Within r²SCAN+D3(BJ), Ti2Br5I in No. 38 is found to have a volume of 30 Å3/atom.
Sr2HfPtO6 in No. 225 was studied in mBJ, where its computed minimum direct energy gap equals 2.760 eV.
Mg4Ge3Se5Te2 in R3m (-1% biaxial strain in the (0001) plane) was studied in HSE06, where its length of lattice vector a equals 3.967 Å, its c-axis length equals 68.96 Å, its volumetric mass density equals 5.117 g/cc, its nearest-neighbor distance averaged over all atoms equals 2.792 Å, its shortest Se nearest-neighbour distance equals 2.754 Å and its longest Se bond length in the first coordination shell equals 2.826 Å.
Within r²SCAN+rVV10, W2VSnS8 in No. 44 (under biaxial strain of -0.75% in the (010) plane) is found to have a density of states within about 0.4 eV of the Fermi energy of 0.207 states/eV per atom, a near-EF spin polarization of 33.69 % and a max. atomic spin moment ms of 1.246 Bohr magnetons.